Calculated properties

hydrogen interstitial defect in amorphous In-Sn-Zn oxide of metal composition In:Sn:Zn = 3:1:2, mean over sites by DD-PBE0 + transition-state theory with r2SCAN prefactors (remark: a learned potential made the glass; not checked against measurements; in r2SCAN it would probably ionise first at some sites; a larger cell would probably lower r2SCAN's barrier at some sites) -> log₁₀ Γ (Γ in s⁻¹), minimum-barrier H hop between metal sites, charge -1, T = 100 °C 2.5, log₁₀ Γ (Γ in s⁻¹), minimum-barrier H hop between metal sites, charge -1, T = 250 °C 5.6
Ru on W's site beside an adatom of H in free-standing monolayer 2H-WSe2 by dielectric-dependent range-separated hybrid r2SCAN -> charge state with the lowest formation energy at midgap E_F 0.00 e, highest stable charge state 1 e, minimum stable charge state -1 e
gas-phase dissociation ScCl2(NMe2)⁻ → ScCl(NMe2) + Cl⁻ by ωB97M-V//ωB97X-D3(BJ) (remark: not checked against measurements) -> fragmentation energy at 0 K 2.94 eV
gaseous SiF3(OSiMe3), name: trifluoro(trimethylsiloxy)silane by G0W0@ωB97X-D3(BJ)//ωB97X-D3(BJ) -> vertical ionization energy from occupied level 1 (counted from the HOMO, degenerate levels as one) 11.3 eV, vertical ionization energy from occupied level 2 (counted from the HOMO, degenerate levels as one) 13.5 eV, vertical ionization energy from occupied level 3 (counted from the HOMO, degenerate levels as one) 14.0 eV, vertical ionization energy from occupied level 4 (counted from the HOMO, degenerate levels as one) 14.2 eV, vertical ionization energy from occupied level 5 (counted from the HOMO, degenerate levels as one) 14.5 eV, vertical ionization energy from occupied level 6 (counted from the HOMO, degenerate levels as one) 14.6 eV
bond scission in Ni(CH2CHCH2)2* to give Ni(CH2CHCH2)* and CH2CHCH2* on NiSi(010) with a mixed Ni–Si termination (axis convention b < a < c) by rev-vdW-DF2 (remark: this method missed its lab check) -> activation energy from the adsorbed reactant 0.42 eV, transition-state level on the energy profile, with the gas-phase reactant as zero -3.01 eV
the reaction Ru(CH2CHCHCH2)(PhEt)* → Ru(CH2CHCHCH2)* + PhEt* on Ru(0001) precovered with 7.5 CO per nm², 1.59 nm² cell, PhEt: ethylbenzene by RPBE//rev-vdW-DF2 -> transition-state level on the energy profile, with the gas-phase reactant as zero 3.60 eV, difference in gas-referenced transition-state energy between the covered and clean surfaces (covered − clean) 3.92 eV
indium zinc oxide (amorphous, 1 In per 3 Zn), O atom (bonded to 4 Zn; 3.97 Å from the defect) at interstitial H (charge +1; as a hydroxyl; nearest metals Zn at 2.3 Å, Zn at 2.4 Å, Zn at 2.5 Å, Zn at 2.8 Å and In at 3.3 Å) by r2SCAN (remark: such values missed their lab check; a learned potential made the glass; includes a lasting rearrangement of the glass) -> oxygen-17 quadrupolar coupling C_Q 2.51 MHz, quadrupolar asymmetry 0.37
amorphous HfO2 surface at a coverage of 6.7 OH per nm², Ta atom (in Cl4Ta; bonded to 4 Cl, and to 2 O of the surface) of the adsorbed product of the step O-H* + TaCl5 → O-TaCl4* + HCl, coverage 0.84 per nm² by PBEsol ΔSCF on r2SCAN+rVV10 geometries (remark: not checked against measurements; one small patch, and a learned potential made the glass; the product may have lower forms; less sure for a transition metal in a compound) -> Ta 4f7/2 binding energy shift relative to Ta bonded to 5 Cl in gas-phase TaCl5 -2.69 eV